First-principles data

## bare Cu(100), ordered monolayer of the carboxylic acid C13H26O2 (R-COOH → RCOO* + ½ H2, R = dodecyl), 4.51 molecules per nm², 2 per cell
BEEF-vdW on rev-vdW-DF2 geometries results
remark: not checked against measurements
energy change per molecule on reaction of the gas with the uncoated surface (negative if energy is released): -1.54 eV
work function of the bare surface: 4.73 eV

## pristine (0001) face of the α polymorph of Al2O3, ordered monolayer of the carboxylic acid C11H5F17O2 (R-COOH → RCOO* + H*, R = 1H,1H,2H,2H-perfluorodecyl, H* on a surface anion), 2.04 × 10¹⁴ molecules/cm², 2 per cell
BEEF-vdW on rev-vdW-DF2 geometries results
remark: not checked against measurements; a surface atom has sunk, which raises the work function, and another form may be as low
energy change per molecule on reaction of the gas with the uncoated surface (negative if energy is released): -3.03 eV

## (-111) face of bare monoclinic HfO2, ordered monolayer of the phosphonic acid C11H25O3P (R-PO(OH)2 → RPO3H* + H*, R = undecyl, H* on a surface anion), 2.29 × 10¹⁴ molecules/cm², 1 per cell
r²SCAN+rVV10 on rev-vdW-DF2 geometries results
remark: not checked against measurements; protons moved, so the layer isn't quite the equation's product
energy change per molecule on reaction of the gas with the uncoated surface (negative if energy is released): -4.77 eV

## bare (110)-oriented molybdenum surface, ordered monolayer of the thiol C4H10S (R-SH → RS* + ½ H2, R = butyl), 3.58 × 10¹⁴ molecules/cm², 1 per cell
rev-vdW-DF2 results
remark: not checked against measurements
energy change per molecule on reaction of the gas with the uncoated surface (negative if energy is released): -2.79 eV
SAM formation energy per area vs the unfunctionalized surface and gas-phase precursor (favorable when negative): -10.0 eV/nm²
work function of the bare surface: 4.84 eV